| Crystal | Space group | Functional | Remark | Result |
|---|---|---|---|---|
| BiPt2Pd6 | C2/m, no. 12 | r²SCAN | - | ε1 at 633 nm -12; ε″(633 nm) 22 |
| SnPtSc4O | Cmcm, no. 63 | r²SCAN | - | ρλ along the worst axis 71.2 ×10⁻¹⁶ Ω m² |
| CuSr2SbP | Cmc2_1, no. 36 | r²SCAN+rVV10 | - | ωp 2.61 eV; rms band velocity at the Fermi level 4.34 ×10⁵ m/s; ρλ 35.3 ×10⁻¹⁶ Ω m²; ħω_p,min 0.42 eV; maximum plasma energy ħω_p 4.02 eV; product of bulk resistivity and mean free path (ρ0λ) along the optimal axis 16.7 ×10⁻¹⁶ Ω m² |
| Mg3Ca | P6_3/mmc, no. 194 | r²SCAN | - | average Bader volume of Ca 17.0 Å^3; average Bader volume of Mg 30.2 Å^3 |
| Rb2PmTbO4 | P2/m | r²SCAN | 4f levels left out | E_above_hull 4 meV/atom; crystallographic density Dx 6.25 g/cm^3 |
| TaHfY2N4 | P2/m, no. 10 | r²SCAN | - | main component Vzz of the EFG tensor at Hf 2.90 ×10²¹ V/m²; hafnium electric field gradient (EFG) asymmetry parameter 0.90; Hf quadrupolar coupling constant CQ (absolute value) 236 MHz; frequency of the uppermost Hf NQR line 46.2 MHz; main component Vzz of the EFG tensor at Ta 2.98 ×10²¹ V/m²; tantalum electric field gradient (EFG) asymmetry parameter 0.68 |
| Al12IrMg16 | Cm, no. 8 | r²SCAN | - | volume 19.2 Å3/atom |
| Mn3O2F4 | C2, no. 5 | r²SCAN+U | - | ρλ along the worst axis 223 ×10⁻¹⁶ Ω m²; transport spin polarization 100 % |
| RbCoMnSe3 | P21/m | r²SCAN | - | Co quadrupolar coupling constant CQ (absolute value) 36.0 MHz; frequency of the uppermost Co NQR line 7.21 MHz; main component Vzz of the EFG tensor at Mn -0.74 ×10²¹ V/m²; manganese electric field gradient (EFG) asymmetry parameter 0.84; Mn quadrupolar coupling constant CQ (absolute value) 5.92 MHz; frequency of the uppermost Mn NQR line 1.61 MHz |
| BiAgCaS3 | P2_1/m, no. 11 | r²SCAN + SOC | - | valence-band spin splitting Δv 0.00 meV; coefficient α of the SOC-induced valence-band spin splitting 0.00 eV Å; spin-orbit-induced spin splitting in the conduction band 0.00 meV; conduction-band spin-splitting coefficient α 0.00 eV Å |
| C20H34N4O8Pd | P-1, no. 2 | r²SCAN + SOC | - | valence-band spin splitting Δv 0.00 meV; coefficient α of the SOC-induced valence-band spin splitting 0.00 eV Å; spin-orbit-induced spin splitting in the conduction band 0.00 meV; conduction-band spin-splitting coefficient α 0.00 eV Å |
| Sn4InMg | P2_1/c, no. 14 | r²SCAN | - | ωp 6.44 eV; rms band velocity at the Fermi level 9.80 ×10⁵ m/s; ρλ 12.4 ×10⁻¹⁶ Ω m²; ħω_p,min 5.60 eV; maximum plasma energy ħω_p 7.20 eV; product of bulk resistivity and mean free path (ρ0λ) along the optimal axis 10.2 ×10⁻¹⁶ Ω m² |
| GaNiSrGe2 | I-4m2, no. 119 | r²SCAN | - | DOS(EF) 0.31 per eV per atom |
| Ti3Fe2Co | P4/mmm | r²SCAN | - | minimum titanium–iron bond distance d_min 2.55 Å; minimum titanium–cobalt bond distance d_min 2.59 Å |
| Ca4Sr2Sb3F2 | I4/mmm, no. 139 | r²SCAN+rVV10 | - | ωp 1.81 eV; rms band velocity at the Fermi level 2.75 ×10⁵ m/s; ρλ 44.3 ×10⁻¹⁶ Ω m²; ħω_p,min 0.69 eV; maximum plasma energy ħω_p 2.17 eV; product of bulk resistivity and mean free path (ρ0λ) along the optimal axis 32.0 ×10⁻¹⁶ Ω m² |
| MgMn2P2O8 | P1, no. 1 | r²SCAN+U | - | 3d-projected electron count per Mn site in the occupied bands 5.2; centroid of the occupied Mn 3d PDOS (E_VBM = 0) -2.21 eV; 3p-projected electron count per P site in the occupied bands 1.0; centroid of the occupied P 3p PDOS (E_VBM = 0) -6.07 eV; 2p-projected electron count per O site in the occupied bands 5.1; centroid of the occupied O 2p PDOS (E_VBM = 0) -3.84 eV |